DFT results

Formula & Space group & experiment & Theory & Result \\
\hline
Zr3SiO8 & No. 121 & - & r2SCAN, of the electrons alone, at long wavelengths & birefringence 0.069; refractive index 2.149 \\
Pb2TiO4 & P42/mbc & - & r2SCANh, of the electrons alone, at long wavelengths & birefringence 0.047; refractive index 2.335 \\
Si17C18 & Cm & - & r2SCAN, of the electrons alone, at long wavelengths & birefringence 0.032 \\
KTlRe2O8 & No. 4 & - & r2SCAN, of the electrons alone, at long wavelengths & birefringence 0.045; refractive index 1.700 \\
popovite (Cu5O2(AsO4)2) & - & - & HSE06, on the structure from r2SCAN+U, of the electrons alone, at long wavelengths & birefringence 0.174; refractive index 1.976 \\
Tl4ZrTi2O8 & C2/m & - & r2SCANh, of the electrons alone, at long wavelengths & birefringence 0.132; refractive index 2.151 \\
Hf2ON2 & No. 1 & - & r2SCAN, of the electrons alone, at long wavelengths & birefringence 0.047; refractive index 2.546 \\
HfVF6 & No. 225 & - & PBEsol+U, of the electrons alone, at long wavelengths & birefringence 0.000; refractive index 1.529 \\
NaMgBSe3 & Pnma & - & HSEsol, of the electrons alone, at long wavelengths & birefringence 0.342; refractive index 2.061 \\
rutile (TiO2) & - & size of the birefringence = 0.287 (rutile, mean value), refractive index = 2.616 (rutile, at 589 nm, lower of two principal indices) & HSE06, of the electrons alone, at long wavelengths & birefringence 0.216; refractive index 2.452 \\
CaNb2O6 & No. 60 & refractive index = 2.1 (fersmite, single crystal, middle principal value) & r2SCAN, of the electrons alone, at long wavelengths & birefringence 0.122; refractive index 2.091 \\
CuMoO4 & No. 8 & - & HSE06, on the structure from r2SCAN, of the electrons alone, at long wavelengths & birefringence 0.384; refractive index 1.977 \\
TaOBr3 & No. 139 & - & r2SCAN, of the electrons alone, at long wavelengths & birefringence 0.039; refractive index 1.811 \\
NpWO6 & P4 & - & HSE06, on the structure from r2SCAN+U, of the electrons alone, at long wavelengths & birefringence 0.141; refractive index 2.319 \\
Mg2AlTaN4 & No. 31 & - & r2SCAN, of the electrons alone, at long wavelengths & birefringence 0.135; refractive index 2.179 \\
Na2BiInSe4 & No. 13 & - & r2SCAN, of the electrons alone, at long wavelengths & birefringence 0.503; refractive index 3.271 \\
MgZnNBr & No. 33 & - & r2SCAN, of the electrons alone, at long wavelengths & birefringence 0.127; refractive index 2.017 \\
Ti7GeO16 & No. 47 & - & HSE06, of the electrons alone, at long wavelengths & birefringence 0.205; refractive index 2.398 \\
Pb4MgSeS4 & No. 156 & - & r2SCAN, of the electrons alone, at long wavelengths & birefringence 0.231; refractive index 3.104 \\
NaReO4 & No. 2 & - & r2SCANh, of the electrons alone, at long wavelengths & birefringence 0.019; refractive index 1.518 \\
LiAlAs2 & No. 29 & - & r2SCANh, of the electrons alone, at long wavelengths & birefringence 0.393; refractive index 3.381 \\
Zr3TiO8 & I-42m & - & r2SCAN, of the electrons alone, at long wavelengths & birefringence 0.141; refractive index 2.292 \\
ZnBe2N2 & No. 166 & - & r2SCAN, of the electrons alone, at long wavelengths & birefringence 0.533; refractive index 2.522 \\
ScAl16N17 & No. 36 & - & r2SCAN, of the electrons alone, at long wavelengths & birefringence 0.047; refractive index 2.087 \\